DFT results

r2SCAN predicts that H$_9$Th$_2$Ti$_4$ (R3, #146) has a net magnetic moment μ of 0.0 Bohr magnetons per atom.
rev-vdW-DF2 gives As$_4$GeTe$_7$ (P3m1, #156) a density ρ of 6.25 g/cm³, an energy relative to competing phases of 2 meV atom⁻¹ and a DOS at E$_F$ of 0.03 per eV per atom.
r2SCAN predicts that Al$_4$C$_9$Nb$_4$Si$_2$ (P$\bar{3}$m1, #164) has a G of 162 GPa and a Young's modulus of elasticity of 395 GPa.
r2SCAN gives CP$_3$V$_4$ (P6$_3$/mmc, #194) a net magnetic moment μ of 0.0 Bohr magnetons per atom.